Computed values

We ran B3LYP-D4/C-PCM with 12 explicit outer waters on [Y(C2HO4)(H2O)6]²⁺ in aqueous solution (square antiprismatic, singlet, ligand bound by 2 carboxyl O, protonated at carboxyl O; ligand, in any protonation state: oxalate) and found that its mean Y–O_carboxyl distance is 2.458 angstrom, its Y–water bond distance (avg.) is 2.400 angstrom, its number of hydrogen bonds donated to outer-sphere water molecules is 12 and its number of H-bonds accepted by the solute from the outer waters is 5.